DFT results

When IrFe₄Ti (F-43m, no. 216) (noncollinear tetrahedral spin configuration) is calculated with PBEsol, the average nearest-neighbor distance ⟨d_NN⟩ is 2.458 angstrom.
When CrTiZr₂S₈ (P-3m1, no. 164) (lattice fixed to that of Zr₂TiTaS₈) is calculated with rev-vdW-DF2, the average nearest-neighbor distance ⟨d_NN⟩ is 2.481 angstrom and the average Cr-site bond length (6 nearest neighbors) is 2.389 angstrom.